| Compound | Space group | Functional | Formation energy [eV/atom] |
|---|---|---|---|
| Cd2AgAlTe4 | I-42m | DFT (LDA) | -0.3 |
| WGeSi | I4mm | TPSS | -0.2 |
| ZrVCr4 | F-43m | r2SCAN+rVV10 | 0.2 |
| Pt2AuAl | P4/mmm | MACE-MPA-0 (machine-learned potential) | -0.5 |